DFT results

At the PBE+D3(BJ) level, Cu$_{i}$ (q = 0) in trigonal Se in P3$_{1}$21 (27-atom simulation cell, with respect to the elemental phases) shows a formation energy of 1.39 eV.

At the PET-MAD-S 1.6 (machine-learned potential) level, V$_{Ta}$ (q = 0) in tetragonal Ta$_{2}$Si in I4/mcm (24-site supercell, μ_Ta at the Ta-rich limit) shows a formation energy of 3.04 eV.

At the LAK level, V$_{Ge}$ (q = 0) in half-Heusler TiPtGe in F$\bar{4}$3m (24-atom simulation cell, with respect to the elemental phases) (remark: doubtful: it includes the strain energy of another functional's geometry) shows a formation energy of 3.60 eV.

At the PBE level, V$_{P}$ (q = 0) in orthorhombic ordered InP$_{0.25}$As$_{0.75}$ in Cmm2 (32-atom simulation cell, with respect to the elemental phases) (remark: doubtful) shows a formation energy of 2.36 eV.

According to PBE, a neutral N vacancy in Ge3N4 in I-43d (28-atom cell, Ge-rich) has a formation energy of 2.37 eV.

At the PBE+D3(BJ) level, Sn$_{S}$ (q = 0) (site 2 of 3) in trigonal ordered SnS$_{1.5}$Te$_{0.5}$ in P3m1 (24-atom simulation cell, with respect to the elemental phases) shows a formation energy of 1.03 eV.

At the SevenNet-0 (machine-learned potential) level, Sn$_{Te}$ (q = 0) in beta-SnTe (32-site supercell, μ_Te at the Te-rich limit) shows a formation energy of 1.49 eV.

According to PBE, V$_{Ta}$ (q = 0) (site 1 of 2) in monoclinic MgHfTa$_{2}$O$_{8}$ in P2 (24-atom simulation cell, with respect to the elemental phases) has a formation energy of 17.59 eV.

According to PBE+D3(BJ), Pt$_{i}$ (q = 0) in 1T-PtTe$_{2}$ (27-site supercell, μ_Te at the Te-rich limit) has a formation energy of 2.47 eV.

According to PBE, V$_{Hf}$ (q = 0) in t-HfO$_{2}$ (biaxially strained by +2.25% in the (001) plane, supercell of 24 atoms, hafnium-rich) (remark: doubtful: it includes the strain energy of another functional's geometry) has a formation energy of 15.79 eV.

According to PBE, V$_{Ga}$ (q = 0) (site 2 of 2) in tetragonal Ga$_{4}$Al$_{2}$P$_{3}$Sb$_{3}$ in P$\bar{4}$m2 (24-atom simulation cell, with respect to the elemental phases) has a formation energy of 2.35 eV.

According to PBE, a neutral N vacancy (site 4 of 8) in Ge3Si3N8 in Pm (28-atom cell, from the pure elements) (remark: doubtful) has a formation energy of 5.07 eV.

According to PBE, a neutral La vacancy in rock-salt LaAs in Fm-3m (32-atom cell, La-rich) has a formation energy of 6.46 eV.

At the PBE level, W$_{Mo}$ (q = 0) (next to 1 S and 5 Se) in monoclinic ordered W$_{0.5}$Mo$_{0.5}$SSe in Pm (24-atom simulation cell, with respect to the elemental phases) (remark: doubtful: it includes the strain energy of another functional's geometry) shows a formation energy of 0.34 eV.

According to PBE, V$_{Ni}$ (q = 0) (6-fold site) in spinel Ni$_{3}$S$_{4}$ (28-site supercell, μ_Ni at the Ni-rich limit) (remark: doubtful: it includes the strain energy of another functional's geometry) has a formation energy of 1.96 eV.

According to PBE, V$_{Pt}$ (q = 0) in rhombohedral PtTe in R$\bar{3}$m (biaxially strained by -1% in the (0001) plane, supercell of 28 atoms, tellurium-rich) has a formation energy of 0.98 eV.